DFT results

A Pt substitutional on Ni (Pt<sub>Ni</sub>) in cubic ScRhNi<sub>4</sub> (#216) (substituted fraction x = 1/16) was studied in DFT-PBEsol, where its density of electronic states g(E) within roughly 0.4 eV on either side of the Fermi level equals 1.541 states/eV per atom, its near-E<sub>F</sub> spin polarization equals -18.80 %, its net spin magnetization integrated over the cell equals 5.285 Bohr magnetons and its largest atomic spin magnetic moment equals 0.312 Bohr magnetons. Within DFT (r2SCAN), MgHgZn2Te4 (P3m1) is found to have a unit-cell parameter a of 4.450 angstrom and a lattice parameter c of 14.72 angstrom. tetragonal GaMoO<sub>4</sub>F (0 0 1) (#129) (8.0 Å slab) was studied in HSEsol, where its calculated direct band gap equals 4.515 eV. Within r2SCAN+D3(BJ)-ATM, triclinic Y<sub>3</sub>Sc<sub>2</sub>AlPN<sub>5</sub> (#1) (two solute atoms far from each other) is found to have a pairwise interaction energy ΔE<sub>int</sub> (positive = repulsive) of 0.377 eV. A Zn substitutional on In (Zn<sub>In</sub>) in tetragonal Ba<sub>2</sub>InGa<sub>3</sub>Ge<sub>4</sub> (#115) (substituted fraction x = 1/4) was studied in r2SCAN+rVV10 (remark: doubtful), where its substitutional energy equals -0.25 eV. Within PET-OMAD-S (machine-learned potential), a neutral C interstitial in HfRh2Zn (P4/mmm) (32-atom cell, from the pure elements) is found to have an E<sub>f</sub> of 2.81 eV. tetragonal RhCo (0 0 1) (#141) (12.9 Å slab) was studied in DFT (r2SCAN) (remark: doubtful), where its work function Φ equals 4.70 eV. A neutral Ni vacancy defect (Vac<sub>Ni</sub>) (site 1 of 2) in tetragonal Mg<sub>5</sub>CuNi<sub>2</sub>O<sub>8</sub> (#123) (supercell of 32 atoms) was studied in PBEsol+DMFT, where its highest long-lived on-site d-electron moment in the paramagnetic (PM) phase equals 1.867 Bohr magnetons and its maximum equal-time d-shell moment equals 1.901 Bohr magnetons. orthorhombic Ca<sub>6</sub>Pt<sub>5</sub>Au (0 0 1) (#71) (7.3 Å slab) was studied in HISS, where its calculated bandgap energy equals 0.00 eV. Within DFT-PBEsol, monoclinic Sc<sub>2</sub>PdPt<sub>3</sub>Zn<sub>3</sub> (#8) is found to have a density of electronic states g(E) within roughly 0.4 eV on either side of the Fermi level of 0.338 states/eV per atom and a mixing enthalpy with respect to C2/m Sc<sub>2</sub>Pt<sub>4</sub>Zn<sub>3</sub> and C2/m Sc<sub>2</sub>Pd<sub>4</sub>Zn<sub>3</sub> of -6.005 meV atom⁻¹. Within DFT-PBEsol, monoclinic InGa<sub>3</sub>P<sub>2</sub>As<sub>2</sub> (0 1 0) (#8) (4.0 Å slab) is found to have an ionization energy of 5.35 eV. Within DFT-PBEsol, orthorhombic CoSn<sub>4</sub> (0 1 0) (#68) (5.7 Å slab) is found to have an average nearest-neighbor distance of 2.644 angstrom, a distance between the top and bottom atomic planes of the slab of 2.781 angstrom and a shortest interatomic distance of 2.644 angstrom. Within DFT-PBEsol, a neutral S vacancy defect (Vac<sub>S</sub>) (site 1 of 2) in monoclinic Mg<sub>3</sub>S<sub>2</sub>Se (#9) (pure-element reservoirs, 72-atom supercell) is found to have an E<sub>f</sub> of 4.17 eV. Within hybrid DFT (HSE06), neutral interstitial B (B<sub>i</sub>) in tetragonal Sc<sub>5</sub>RuNi<sub>2</sub> (#140) (pure-element reservoirs, 32-atom supercell) (remark: doubtful: it includes the strain energy of another functional's geometry) is found to have an E<sub>f</sub> of 0.01 eV. Ge2O3 (R-3) was studied in hybrid DFT (HSE06) (remark: doubtful: it includes the strain energy of another functional's geometry), where its formation energy from the elements equals -1.51 eV atom⁻¹. A neutral La vacancy defect (Vac<sub>La</sub>) in tetragonal Mg<sub>8</sub>LaAg<sub>4</sub> (#139) (supercell of 52 atoms) was studied in SCAN, where its density of electronic states g(E) within roughly 0.4 eV on either side of the Fermi level equals 0.484 states/eV per atom. Within hybrid DFT (HSE06), monoclinic CsPdTe (0 1 0) (#12) (6.9 Å slab) (remark: doubtful: it includes the strain energy of another functional's geometry) is found to have a surface energy of 0.50 J/m². Within hybrid DFT (HSE06), monoclinic Ba<sub>2</sub>Au<sub>6</sub>AgZn (#12) is found to have a density of electronic states g(E) within roughly 0.2 eV on either side of the Fermi level of 0.300 states/eV per atom. Within DFT (r2SCAN), a Mo substitutional on W (Mo<sub>W</sub>) in cubic V<sub>6</sub>WGe (#200) (substituted fraction x = 1/4) is found to have a density of electronic states g(E) within roughly 0.4 eV on either side of the Fermi level of 0.861 states/eV per atom. rhombohedral AgMnSe<sub>2</sub> (11-20) (#160) (3.7 Å slab) was studied in DFT-PBEsol (remark: not the ground state), where its work function Φ equals 4.72 eV. rhombohedral Zr<sub>3</sub>NbC<sub>2</sub>N<sub>2</sub> (11-20) (#166) (4.8 Å slab) was studied in hybrid DFT (HSE06), where its calculated bandgap energy equals 0.00 eV. Within rev-vdW-DF2+U, a Fe substitutional on Mo (Fe<sub>Mo</sub>) (site 3 of 4) in orthorhombic Mo<sub>2</sub>SSe<sub>3</sub> (#25) (substituted fraction x = 1/8) (remark: doubtful: the moment doesn't fit the electron count, so bands are partly filled on this k-mesh) is found to have a net spin magnetization integrated over the cell of 2.644 Bohr magnetons and a largest atomic spin magnetic moment of 3.357 Bohr magnetons. SrPb2Te3 (P-3m1) was studied in evGW0@PBEsol, where its calculated largest energy gap near the Fermi level equals 1.661 eV and its calculated energy gap between occupied and unoccupied states equals 1.661 eV. Within SOGGA, hexagonal Ni<sub>2</sub>Sn (10-10) (#194) (11.0 Å slab) is found to have a work function Φ of 4.66 eV. A Mn substitutional on Si (Mn<sub>Si</sub>) in orthorhombic Ir<sub>2</sub>Si (#62) (substituted fraction x = 1/8) was studied in DFT (LDA) (remark: doubtful: it includes the strain energy of another functional's geometry), where its substitutional energy equals 1.76 eV. A Na substitutional on Li (Na<sub>Li</sub>) in cubic Cs<sub>2</sub>LiTlCl<sub>6</sub> (#225) (substituted fraction x = 1/4) was studied in DFT (r2SCAN), where its substitutional energy equals -0.08 eV. A neutral ruthenium vacancy defect (VRu) in cubic CeRu₄P₁₂ (cerium ruthenium phosphide) (Im3̄, no. 204) (cell size N_atoms = 34) was studied in DFT-PBEsol, where its average outward breathing displacement of the defect's nearest neighbours equals -0.028 angstrom and its max. displacement of host atoms equals 0.041 angstrom. A slab cut parallel to the (010) plane of TaW<sub>2</sub>Mo (thickness t ≈ 11 Å (ordered-cell indices)) was studied in DFT-PBEsol, where its unit-cell parameter a equals 3.173 angstrom, its lattice parameter b equals 8.972 angstrom, its average nearest-neighbor distance equals 2.704 angstrom and its separation of the outermost nuclei along the surface normal equals 9.019 angstrom. A neutral La interstitial in La10Sn4O3 (I4/mmm) (34-atom cell, from the pure elements) was studied in DFT-PBEsol, where its E<sub>f</sub> equals 0.30 eV. Within DFT-PBEsol, hexagonal Ca<sub>3</sub>Pd<sub>2</sub>In<sub>3</sub>Ge (#189) is found to have a lowest q = 0 optical phonon frequency ν<sub>opt</sub> (minus sign if imaginary) of 74.11 cm⁻¹. The (100) surface of Hf2PdSi2 (Immm) (3.8 Å film) was studied in DFT-PBEsol, where its calculated bandgap energy equals 0.00 eV. Pb substituting for Sn in NiCuSn2 (P-3m1) (1 in 18) was studied in DFT (LDA), where its density of electronic states g(E) within roughly 0.4 eV on either side of the Fermi level equals 0.423 states/eV per atom.